Simulation summary

We ran evGW@r²SCAN on Ca₄AsSbO (I4mm) (under biaxial strain of -0.8% in the (100) plane) and found that its theoretical energy band gap is 2.55 eV.